compound	case	theory	remark	⟨q_Bader⟩ before modification, surface Sn sites taking up 1 added Cl [e]	mean net atomic charge (Bader) after modification, surface Sn with 1 added Cl neighbors [e]	starting mean length of the surviving Sn–O back bonds at surface Sn to which 1 added Cl will be bonded [Å]	mean bond distance from surface Sn carrying 1 added Cl to its back-bonded O neighbours, intact bonds, after modification [Å]
hydroxylated rutile SnO2(110), with 4.7 terminal OH and 4.7 bridging OH per nm², after adsorbing 6.2 HCl per nm²	1.29 nm² cell	r2SCAN+rVV10	sensitive to the slab's thickness	2.60	2.54	2.078	2.074